First-principles data

Task: estimate the DFT (LDA) result for titanium-doped ZrO$_2$ in the polar Pca2_1 phase, Ti on 9.38% of cation sites (no applied stress, random alloy modelled by one Zr$_{29}$Ti$_3$O$_{64}$ SQS, single-domain, axis convention: 1 the longest axis, 3 parallel to P on the fluorite-referenced branch) (remark: not checked against measurements).
Answer: piezoelectric constant e33 -2.51 C/m², piezoelectric constant e31 -2.70 C/m², piezoelectric constant e32 -2.50 C/m², piezoelectric constant e15 -0.46 C/m² and piezoelectric constant e24 0.77 C/m²

Q: What does DFT (r2SCAN) give for Sr-substituted polar orthorhombic ZrO$_2$ with Sr on 6.25% of cation sites and 3.12% of the O sites vacant to compensate it (no applied stress, random alloy modelled by one Zr$_{30}$Sr$_2$O$_{62}$ SQS, single-domain, axis convention: 1 the longest axis, 3 parallel to P on the fluorite-referenced branch) (remark: not checked against measurements)?
A: The piezoelectric constant e33 is -1.37 C/m², the piezoelectric constant e31 is -1.45 C/m², the piezoelectric constant e32 is -2.10 C/m², the piezoelectric constant e15 is -0.41 C/m² and the piezoelectric constant e24 is 0.56 C/m².

Q: What does hybrid DFT (HSE06) give for lithium- and zirconium-codoped wurtzite GaN, with 4.17% and 8.33% of cation sites occupied, respectively (stress-free, Ga$_{42}$Zr$_4$Li$_2$N$_{48}$ SQS supercell, one configuration, monodomain) (remark: not checked against measurements)?
A: The piezoelectric constant e33 is 1.06 C/m², the piezoelectric constant e31 is -0.44 C/m², the piezoelectric constant e15 is -0.28 C/m² and the piezoelectric constant e31,f of a clamped film is -0.77 C/m².

Q: What does DFT (LDA) give for Al$_{0.67}$Sc$_{0.33}$N (wurtzite), Ga content 8.33% of cation sites ((0001) layer biaxially strained by -3%, one quasi-random Al$_{28}$Sc$_{16}$Ga$_4$N$_{48}$ structure, one polar domain) (remark: not checked against measurements)?
A: The piezoelectric constant e33 is 1.58 C/m², the piezoelectric constant e31 is -0.80 C/m², the piezoelectric constant e15 is -0.50 C/m² and the piezoelectric constant e31,f of a clamped film is -1.62 C/m².

Task: estimate the DFT (LDA) result for Ca-substituted polar orthorhombic ZrO$_2$ with Ca on 3.12% of cation sites and 1.56% of the O sites vacant to compensate it ((001) layer strained biaxially by +1%, random alloy modelled by a single Zr$_{31}$CaO$_{63}$ SQS, no domain walls, long axis as 1 and polarization direction as 3, fluorite taken as the nonpolar reference) (remark: not checked against measurements).
Answer: piezoelectric constant e33 -1.87 C/m², piezoelectric constant e31 -1.30 C/m², piezoelectric constant e32 -1.71 C/m², piezoelectric constant e15 -0.24 C/m² and piezoelectric constant e24 0.67 C/m²

Q: What does DFT (LDA) give for polar orthorhombic (Pca21) ZrO2 with Ga on 6.25% of the cation sites and compensating vacancies on 1.56% of the O sites ((001) film at -2% biaxial strain, one quasi-random Zr30Ga2O63 cell, single domain, axis 1 the long one and 3 along the polarization as counted from fluorite) (remark: not checked against measurements; functionals disagree widely)?
A: The piezoelectric constant e33 is -0.68 C/m².

Q: What does DFT (PBEsol) give for wurtzite AlN with La on 8.33% of the cation sites ((0001) film at 0% biaxial strain, one quasi-random Al44La4N48 cell, single domain) (remark: not checked against measurements)?
A: The piezoelectric constant e33 is 1.61 C/m², the piezoelectric constant e31 is -0.63 C/m², the piezoelectric constant e15 is -0.47 C/m² and the piezoelectric constant e31,f of a clamped film is -1.19 C/m².

Q: What does r2SCAN+rVV10 give for calcium- and titanium-codoped wurtzite AlN, with 8.33% and 8.33% of cation sites occupied, respectively ((0001) layer biaxially strained by +3%, one quasi-random Al$_{40}$Ca$_4$Ti$_4$N$_{48}$ structure, one polar domain) (remark: not checked against measurements)?
A: The piezoelectric constant e33 is 2.47 C/m², the piezoelectric constant e31 is -0.41 C/m², the piezoelectric constant e15 is -0.12 C/m² and the piezoelectric constant e31,f of a clamped film is -1.67 C/m².

Q: What does r2SCAN+rVV10 give for Zn/W co-substituted Pca2₁ ZrO$_2$ (Zn on 3.12% of cation sites, W on 3.12% of cation sites) (no applied stress, random alloy modelled by one Zr$_{30}$ZnWO$_{64}$ SQS, single-domain, axis convention: 1 the longest axis, 3 parallel to P on the fluorite-referenced branch) (remark: not checked against measurements)?
A: The piezoelectric constant e33 is -1.81 C/m², the piezoelectric constant e31 is -2.23 C/m², the piezoelectric constant e32 is -2.08 C/m², the piezoelectric constant e15 is -0.31 C/m² and the piezoelectric constant e24 is 0.70 C/m².

Task: estimate the hybrid DFT (HSE06) result for wurtzite AlN alloyed with Mg at 8.33% of the metal sites and O at 8.33% of the non-metal sites (stress-free, Al$_{44}$Mg$_4$N$_{44}$O$_4$ SQS supercell, one configuration, monodomain) (remark: not checked against measurements).
Answer: piezoelectric constant e33 1.61 C/m², piezoelectric constant e31 -0.63 C/m², piezoelectric constant e15 -0.33 C/m² and piezoelectric constant e31,f of a clamped film -1.14 C/m²

Q: What does DFT (r2SCAN) give for polar orthorhombic (Pca21) HfO$_2$ with 25% Zr on the cation sites, the dopants filling adjacent cation planes in turn, normal to the b axis (zero stress, Hf$_{24}$Zr$_8$O$_{64}$ supercell, single domain, axis 1 ∥ long axis, axis 3 ∥ P (fluorite reference)) (remark: not checked against measurements)?
A: The piezoelectric constant e33 is -1.33 C/m², the piezoelectric constant e31 is -1.85 C/m², the piezoelectric constant e32 is -1.55 C/m², the piezoelectric constant e15 is -0.29 C/m² and the piezoelectric constant e24 is 0.65 C/m².

Q: What does r2SCAN+rVV10 give for Zn-substituted polar orthorhombic ZrO$_2$ with Zn on 3.12% of cation sites and 1.56% of the O sites vacant to compensate it ((111) layer strained biaxially by 0%, random alloy modelled by a single Zr$_{31}$ZnO$_{63}$ SQS, no domain walls, long axis as 1 and polarization direction as 3, fluorite taken as the nonpolar reference) (remark: not checked against measurements)?
A: The piezoelectric constant e33 is -1.55 C/m², the piezoelectric constant e31 is -1.67 C/m², the piezoelectric constant e32 is -1.94 C/m², the piezoelectric constant e15 is -0.23 C/m² and the piezoelectric constant e24 is 0.67 C/m².

Task: estimate the hybrid DFT (HSE06) result for wurtzite Al$_{0.75}$Sc$_{0.25}$N with Zn on 12.5% of the cation sites and compensating vacancies on 4.17% of the N sites (stress-free, Al$_{30}$Sc$_{12}$Zn$_6$N$_{46}$ SQS supercell, one configuration, monodomain) (remark: not checked against measurements).
Answer: piezoelectric constant e33 2.28 C/m², piezoelectric constant e31 -0.55 C/m², piezoelectric constant e15 -0.23 C/m² and piezoelectric constant e31,f of a clamped film -1.81 C/m²

Task: estimate the r2SCAN+rVV10 result for GaN (wurtzite), Sc content 41.7% of cation sites ((0001) layer biaxially strained by +2%, one quasi-random Ga$_{28}$Sc$_{20}$N$_{48}$ structure, one polar domain) (remark: not checked against measurements).
Answer: piezoelectric constant e33 2.90 C/m², piezoelectric constant e31 -0.52 C/m², piezoelectric constant e15 -0.13 C/m² and piezoelectric constant e31,f of a clamped film -2.85 C/m²

Q: What does DFT (PBEsol) give for calcium- and zirconium-codoped wurtzite AlN, with 16.7% and 16.7% of cation sites occupied, respectively ((0001) layer biaxially strained by -2%, one quasi-random Al$_{32}$Ca$_8$Zr$_8$N$_{48}$ structure, one polar domain) (remark: not checked against measurements)?
A: The piezoelectric constant e33 is 1.43 C/m², the piezoelectric constant e31 is -0.86 C/m², the piezoelectric constant e15 is -0.52 C/m² and the piezoelectric constant e31,f of a clamped film is -1.57 C/m².

Q: What does hybrid DFT (HSE06) give for zinc- and hafnium-codoped wurtzite AlN, with 25% and 25% of cation sites occupied, respectively (stress-free, Al$_{24}$Zn$_{12}$Hf$_{12}$N$_{48}$ SQS supercell, one configuration, monodomain) (remark: not checked against measurements)?
A: The piezoelectric constant e33 is 2.81 C/m², the piezoelectric constant e31 is -0.56 C/m², the piezoelectric constant e15 is -0.26 C/m² and the piezoelectric constant e31,f of a clamped film is -2.36 C/m².

Task: estimate the DFT (r2SCAN) result for GaN (wurtzite), Lu content 4.17% of cation sites (stress-free, Ga$_{46}$Lu$_2$N$_{48}$ SQS supercell, one configuration, monodomain) (remark: not checked against measurements).
Answer: piezoelectric constant e33 0.81 C/m², piezoelectric constant e31 -0.42 C/m², piezoelectric constant e15 -0.28 C/m² and piezoelectric constant e31,f of a clamped film -0.64 C/m²

Q: What does DFT (LDA) give for ZrO$_2$, polar orthorhombic phase (Pca21) (biaxially strained (-2%) (001) film, monodomain state, direction 1 the long axis and direction 3 the polar axis, with P measured from fluorite) (remark: not checked against measurements)?
A: The piezoelectric constant e33 is -1.19 C/m², the piezoelectric constant e31 is -0.64 C/m², the piezoelectric constant e32 is -1.85 C/m², the piezoelectric constant e15 is -0.02 C/m² and the piezoelectric constant e24 is 0.90 C/m².

Q: What does r2SCAN+rVV10 give for Gd-substituted polar orthorhombic Hf$_{0.5}$Zr$_{0.5}$O$_2$ with Gd on 6.25% of cation sites and 1.56% of the O sites vacant to compensate it ((111) layer strained biaxially by -1%, random alloy modelled by a single Hf$_{15}$Zr$_{15}$Gd$_2$O$_{63}$ SQS, no domain walls, long axis as 1 and polarization direction as 3, fluorite taken as the nonpolar reference) (remark: not checked against measurements)?
A: The piezoelectric constant e33 is -1.63 C/m², the piezoelectric constant e31 is -1.12 C/m², the piezoelectric constant e32 is -1.63 C/m², the piezoelectric constant e15 is -0.15 C/m² and the piezoelectric constant e24 is 0.68 C/m².

Task: estimate the r2SCAN+rVV10 result for Ba-substituted polar orthorhombic ZrO$_2$ with Ba on 3.12% of cation sites and 1.56% of the O sites vacant to compensate it (no applied stress, random alloy modelled by one Zr$_{31}$BaO$_{63}$ SQS, single-domain, axis convention: 1 the longest axis, 3 parallel to P on the fluorite-referenced branch) (remark: not checked against measurements).
Answer: piezoelectric constant e33 -1.62 C/m², piezoelectric constant e31 -1.64 C/m², piezoelectric constant e32 -2.06 C/m², piezoelectric constant e15 -0.26 C/m² and piezoelectric constant e24 0.64 C/m²

Task: estimate the DFT (PBEsol) result for Mg-substituted polar orthorhombic HfO$_2$ with Mg on 3.12% of cation sites and 1.56% of the O sites vacant to compensate it ((001) layer strained biaxially by -1%, random alloy modelled by a single Hf$_{31}$MgO$_{63}$ SQS, no domain walls, long axis as 1 and polarization direction as 3, fluorite taken as the nonpolar reference) (remark: not checked against measurements).
Answer: piezoelectric constant e33 -0.90 C/m², piezoelectric constant e31 -0.99 C/m², piezoelectric constant e32 -1.33 C/m², piezoelectric constant e15 -0.11 C/m² and piezoelectric constant e24 0.73 C/m²

Q: What does DFT (PBEsol) give for La-substituted polar orthorhombic Hf$_{0.5}$Zr$_{0.5}$O$_2$ with La on 12.5% of cation sites and 3.12% of the O sites vacant to compensate it (no applied stress, random alloy modelled by one Hf$_{14}$Zr$_{14}$La$_4$O$_{62}$ SQS, single-domain, axis convention: 1 the longest axis, 3 parallel to P on the fluorite-referenced branch) (remark: not checked against measurements; functionals disagree widely)?
A: The piezoelectric constant e33 is -0.59 C/m².

Q: What does DFT (PBEsol) give for lithium- and hafnium-codoped wurtzite GaN, with 4.17% and 8.33% of cation sites occupied, respectively (stress-free, Ga$_{42}$Hf$_4$Li$_2$N$_{48}$ SQS supercell, one configuration, monodomain) (remark: not checked against measurements)?
A: The piezoelectric constant e33 is 0.98 C/m², the piezoelectric constant e31 is -0.44 C/m², the piezoelectric constant e15 is -0.28 C/m² and the piezoelectric constant e31,f of a clamped film is -0.75 C/m².

Q: What does DFT (r2SCAN) give for Hf$_{0.5}$Zr$_{0.5}$O$_2$, polar orthorhombic phase (Pca21) ((011) layer strained biaxially by +2%, random alloy modelled by a single Hf$_{16}$Zr$_{16}$O$_{64}$ SQS, no domain walls, long axis as 1 and polarization direction as 3, fluorite taken as the nonpolar reference) (remark: not checked against measurements)?
A: The piezoelectric constant e33 is -1.77 C/m², the piezoelectric constant e31 is -3.46 C/m², the piezoelectric constant e32 is -2.15 C/m², the piezoelectric constant e15 is -0.64 C/m² and the piezoelectric constant e24 is 0.57 C/m².

Q: What does DFT (r2SCAN) give for polar o-phase (Pca21) ZrO$_2$ containing uncompensated O vacancies at a site concentration of 3.12% (0% biaxially strained single-domain (001) film, Zr$_{32}$O$_{62}$ cell, axes 1 and 3 along the long axis and the fluorite-referenced polarization, respectively) (remark: not checked against measurements)?
A: The piezoelectric constant e33 is -1.82 C/m², the piezoelectric constant e31 is -1.70 C/m², the piezoelectric constant e32 is -1.82 C/m², the piezoelectric constant e15 is -0.27 C/m² and the piezoelectric constant e24 is 0.72 C/m².

Task: estimate the r2SCAN+rVV10 result for calcium- and tantalum-codoped wurtzite GaN, with 8.33% and 4.17% of cation sites occupied, respectively (stress-free, Ga$_{42}$Ca$_4$Ta$_2$N$_{48}$ SQS supercell, one configuration, monodomain) (remark: not checked against measurements).
Answer: piezoelectric constant e33 1.01 C/m², piezoelectric constant e31 -0.44 C/m², piezoelectric constant e15 -0.30 C/m² and piezoelectric constant e31,f of a clamped film -0.79 C/m²

Q: What does DFT (r2SCAN) give for Al-substituted polar orthorhombic HfO$_2$ with Al on 6.25% of cation sites and 1.56% of the O sites vacant to compensate it ((001) layer strained biaxially by +1%, random alloy modelled by a single Hf$_{30}$Al$_2$O$_{63}$ SQS, no domain walls, long axis as 1 and polarization direction as 3, fluorite taken as the nonpolar reference) (remark: not checked against measurements)?
A: The piezoelectric constant e33 is -1.46 C/m², the piezoelectric constant e31 is -2.52 C/m², the piezoelectric constant e32 is -1.49 C/m², the piezoelectric constant e15 is -0.49 C/m² and the piezoelectric constant e24 is 0.75 C/m².

Q: What does DFT (LDA) give for zinc- and zirconium-codoped wurtzite AlN, with 16.7% and 16.7% of cation sites occupied, respectively ((0001) layer biaxially strained by +3%, one quasi-random Al$_{32}$Zn$_8$Zr$_8$N$_{48}$ structure, one polar domain) (remark: not checked against measurements)?
A: The piezoelectric constant e33 is 3.20 C/m², the piezoelectric constant e31 is -0.57 C/m², the piezoelectric constant e15 is -0.16 C/m² and the piezoelectric constant e31,f of a clamped film is -2.59 C/m².

Task: estimate the DFT (PBEsol) result for Mg-substituted polar orthorhombic Hf$_{0.5}$Zr$_{0.5}$O$_2$ with Mg on 6.25% of cation sites and 3.12% of the O sites vacant to compensate it ((001) layer strained biaxially by -2%, random alloy modelled by a single Hf$_{15}$Zr$_{15}$Mg$_2$O$_{62}$ SQS, no domain walls, long axis as 1 and polarization direction as 3, fluorite taken as the nonpolar reference) (remark: not checked against measurements).
Answer: piezoelectric constant e33 0.12 C/m², piezoelectric constant e31 0.61 C/m², piezoelectric constant e32 -1.19 C/m², piezoelectric constant e15 0.31 C/m² and piezoelectric constant e24 1.02 C/m²

Q: What does DFT (PBEsol) give for GaN (wurtzite), Er content 33.3% of cation sites (stress-free, Ga$_{32}$Er$_{16}$N$_{48}$ SQS supercell, one configuration, monodomain) (remark: not checked against measurements)?
A: The piezoelectric constant e33 is 1.79 C/m², the piezoelectric constant e31 is -0.60 C/m², the piezoelectric constant e15 is -0.31 C/m² and the piezoelectric constant e31,f of a clamped film is -1.59 C/m².

Task: estimate the hybrid DFT (HSE06) result for polar orthorhombic (Pca21) Hf0.5Zr0.5O2 with Y on 12.5% of the cation sites, Ti on 6.25% of the cation sites and compensating vacancies on 3.12% of the O sites (stress-free, one quasi-random Hf13Zr13Y4Ti2O62 cell, single domain, axis 1 the long one and 3 along the polarization as counted from fluorite) (remark: not checked against measurements; the polar phase is strongly distorted).
Answer: piezoelectric constant e33 -0.53 C/m², piezoelectric constant e31 -0.77 C/m², piezoelectric constant e32 -0.56 C/m², piezoelectric constant e15 0.01 C/m² and piezoelectric constant e24 0.70 C/m²

Q: What does DFT (PBEsol) give for polar orthorhombic (Pca21) HfO$_2$ with 75% Zr on the cation sites, the dopants filling adjacent cation planes in turn, normal to the b axis (zero stress, Zr$_{24}$Hf$_8$O$_{64}$ supercell, single domain, axis 1 ∥ long axis, axis 3 ∥ P (fluorite reference)) (remark: not checked against measurements)?
A: The piezoelectric constant e33 is -1.51 C/m², the piezoelectric constant e31 is -1.56 C/m², the piezoelectric constant e32 is -1.69 C/m², the piezoelectric constant e15 is -0.25 C/m² and the piezoelectric constant e24 is 0.75 C/m².